Simulation summary

With PET-OMat-S (machine-learned potential), we obtain for the (100) surface of orthorhombic Ti$_{3}$MoIr$_{2}$ (space group Cmmm, #65) (4.4 Å thick film) a surface energy of 2.2 J/m².
Calculations on a neutral H interstitial in Mo5RuPtAl (space group Pmm2) (32-atom cell) with r2SCAN yield a largest shift of a host atom of 0.069 Å.
Calculations on cubic NbNiSn (space group F$\bar{4}$3m, #216) with r2SCAN yield a density of states within about 0.2 eV of the Fermi level of 1.153 states/eV per atom and a mean Fermi velocity of 2.393 10⁵ m/s.
Calculations on N substituting for O in MgMnC2O6 (space group R-3) (1 in 18) with B3LYP (remark: doubtful) yield a theoretical widest gap near the Fermi level of 2.433 eV.
Calculations on the (11$\bar{2}$0) surface of trigonal RbIrPoO$_{6}$ (space group P312, #149) (5.5 Å thick film) with r2SCAN yield a largest spin moment on one atom of 0.301 μB.
With r2SCAN+SOC, we obtain for the (101) surface of tetragonal Ti$_{5}$AlPb$_{2}$ (space group I4/mcm, #140) (6.9 Å thick film) a density of states within about 0.2 eV of the Fermi level of 1.117 states/eV per atom.
Calculations on the (110) surface of tetragonal ordered In$_{0.6}$Ga$_{0.4}$Te (space group I4/mmm, #139) (9.1 Å thick film) with PET-OMAD-S (machine-learned potential) yield a surface energy of 0.2 J/m².
With PBEsol, we obtain for the (100) surface of tetragonal CaInAs (space group P4/nmm, #129) (12.5 Å thick film) a surface energy of 0.8 J/m².
Calculations on LiAlCu6 (space group P4/mmm) with WC yield a density of states within about 0.4 eV of the Fermi level of 0.296 states/eV per atom.
With AM05, we obtain for a Br dopant on a Se site in hexagonal KCuSe (space group P6$_{3}$/mmc, #194) (on 1 of 8 sublattice sites) (remark: doubtful: it includes the strain energy of another functional's geometry) a substitution energy of 1.3 eV.
With PBEsol, we obtain for neutral interstitial H in monoclinic Pd$_{2}$SnTe$_{3}$Se$_{3}$ (space group Cm, #8) (supercell of 27 atoms) a density of states within about 0.4 eV of the Fermi level of 0.447 states/eV per atom.
Calculations on a two-dimensional crystal of monoclinic NbMoSe$_{4}$ (space group C2/m, #12) (3-layer slab) with HSE06+D3(BJ) yield a density of states within about 0.2 eV of the Fermi level of 0.396 states/eV per atom.
With HSE06, we obtain for a neutral Pd vacancy (site 1 of 4) in HfPd9Sn2 (space group P4/mmm) (24-atom cell) a density of states within about 0.4 eV of the Fermi level of 0.195 states/eV per atom.
Calculations on the (001) surface of monoclinic Pt$_{8}$PdCu$_{2}$ (space group C2/m, #12) (11.8 Å thick film) with HISS (remark: doubtful: it includes the strain energy of another functional's geometry) yield a surface energy of 1.9 J/m².
Calculations on tetragonal Sc$_{5}$Se$_{4}$ (space group I4/m, #87) with HSE06 yield a density of states within about 0.4 eV of the Fermi level of 0.631 states/eV per atom.
With r2SCAN+rVV10, we obtain for the (100) surface of Si2GeSn (space group Fmm2) (12.1 Å film, hydrogen-capped) a theoretical band gap of 0.8 eV.